DFT results

crystal	symmetry	case	method	remark	result
rhombohedral Al$_{8}$C$_{3}$N$_{4}$	R$\bar{3}$m	Sb on the Al site (next to 3 C), 1 of 24 replaced	HISS	-	DOS within ~0.4 eV of E$_{F}$ 0.086 states/eV per atom
orthorhombic NbMo$_{2}$VO$_{8}$	Cmmm	neutral O vacancy defect (next to 1 Mo, 1 Nb and 1 V), 24-atom supercell	r2SCAN	not the ground state	DOS within ~0.4 eV of E$_{F}$ 0.280 states/eV per atom; degree of spin polarisation around E$_{F}$ 27.01 %; total spin moment m$_{s}$ of the cell 6.015 μB; largest atomic spin magnetic moment 1.539 μB
hexagonal AlHf$_{2}$B$_{6}$	P6/mmm	(10$\bar{1}$0) surface plane, t$_{film}$ = 13.9 Å	r2SCAN	-	workfunction 4.32 eV
triclinic HgCdMg$_{2}$Te$_{2}$Se$_{2}$	P1	-	HSE06	-	calculated E$_{gap}$ 1.86 eV
orthorhombic Li$_{2}$SiO$_{3}$	Cmc2$_{1}$	(110) surface plane, t$_{film}$ = 4.7 Å	PBEsol+D3(BJ)	-	ionization energy 5.57 eV
monoclinic CdSiPAs	Cc	(010) surface plane, t$_{film}$ = 12.2 Å	PBEsol+D3	doubtful: it includes the strain energy of another functional's geometry	surface formation energy 0.91 J m⁻²
monoclinic Be$_{2}$RbF$_{5}$	C2	neutral H at an interstitial site, vs. pure elements, 32 atoms/cell	SevenNet-0+D3(BJ) (machine-learned potential)	-	ΔE$_{f}$ 2.46 eV
HfVS2Se2	Cm	sheet, 2 layers	optPBE-vdW	-	net magnetic moment μ 0.18 μB per atom
trirutile V$_{2}$WO$_{6}$	-	P on the O site (site 1 of 2), 1 of 24 replaced	HSE06	-	total spin moment m$_{s}$ of the cell 15 μB; largest atomic spin magnetic moment 1.860 μB
RhMnSe4	P2/m	sheet, 1 layer	LDA	-	DOS within ~0.2 eV of E$_{F}$ 0.574 states/eV per atom; degree of spin polarisation around E$_{F}$ -6.08 %; largest atomic spin magnetic moment 2.837 μB
rhombohedral YHI$_{2}$	R3m	-	r2SCAN+D3(BJ)	-	K$_{0}$ 26 GPa
rhombohedral Pd$_{3}$Co$_{2}$	R$\bar{3}$m	(10$\bar{1}$1) surface plane, t$_{film}$ = 4.6 Å	PBEsol	-	surface formation energy 2.08 J m⁻²